Simulation summary

With r2SCAN-L, we obtain for PtMnGe (P$\bar{6}$m2, #187) a density of states within about 0.4 eV of the Fermi level of 0.443 states/eV per atom, a spin polarisation near the Fermi level of -35.01 % and a largest spin moment on one atom of 3.808 μB.
With DFT-PBEsol, we obtain for a neutral In-on-Ni antisite in NiAgIn4 (P4/mmm) (24-atom cell) a density of states within about 0.4 eV of the Fermi level of 0.356 states/eV per atom.
Calculations on a neutral V vacancy (site 1 of 3) in V5W11 (P4/mmm) (32-atom cell) with SOGGA yield a density of states within about 0.4 eV of the Fermi level of 0.629 states/eV per atom.
Calculations on a neutral Ga monovacancy (site 3 of 3) in Ga$_3$Rh$_4$Hf (P4/mmm, #123) (cell size N$_{atoms}$ = 32) with r2SCAN-L yield a density of states within about 0.4 eV of the Fermi level of 0.295 states/eV per atom.
With HSEsol, we obtain for a substitutional Nb impurity at the Ti site in TiSe$_2$ (C2/m, #12) (1/12 substitution) a density of states within about 0.4 eV of the Fermi level of 0.238 states/eV per atom.
Calculations on neutral antisite Pd on the Ta sublattice in Pd$_9$VTa$_2$ (P4/mmm, #123) (cell size N$_{atoms}$ = 24) with DFT (LDA) (remark: not the ground state) yield a density of states within about 0.4 eV of the Fermi level of 0.659 states/eV per atom, a spin polarisation near the Fermi level of 47.32 %, a net spin moment of the cell of 2.582 μB and a largest spin moment on one atom of 1.636 μB.
Calculations on FeAcSrO$_4$ (I4mm, #107) with DFT-r2SCAN yield a density of states within about 0.4 eV of the Fermi level of 0.141 states/eV per atom, a spin polarisation near the Fermi level of -56.54 % and a largest spin moment on one atom of 3.873 μB.
With r2SCAN+SOC, we obtain for InY$_4$Se$_3$ (I4/mmm, #139) a density of states within about 0.4 eV of the Fermi level of 0.299 states/eV per atom.
Calculations on ZnC (P63/mmc) with vdW-DF-cx yield a density of states within about 0.4 eV of the Fermi level of 0.146 states/eV per atom.
With DFT-HSE06, we obtain for HoPtSb (F-43m) a density of states within about 0.4 eV of the Fermi level of 1.403 states/eV per atom, a spin polarisation near the Fermi level of -76.27 % and a largest spin moment on one atom of 3.558 μB.
Calculations on Ti$_3$Fe$_2$O$_8$ (C2/m, #12) with DFT-r2SCAN yield a density of states within about 0.4 eV of the Fermi level of 0.214 states/eV per atom, a spin polarisation near the Fermi level of -85.27 % and a largest spin moment on one atom of 3.695 μB.
With DFT (LDA), we obtain for Pd9CuIn2 (P4/mmm) a density of states within about 0.4 eV of the Fermi level of 0.864 states/eV per atom.